DFT results

crystal	case	functional	shortest Pt-Pt distance within the cluster [Å]	shortest distance to a surface Se atom [Å]	net Bader charge on the cluster [e]	net Hirshfeld spin moment on the cluster [μB]	adhesion energy against the free cluster frozen in this shape (positive if bound) [eV]
Pt_3 cluster supported on a MoSe2 monolayer	lowest heaped or upright form	r²SCAN+rVV10	2.45	2.45	-0.23	0.0	3.20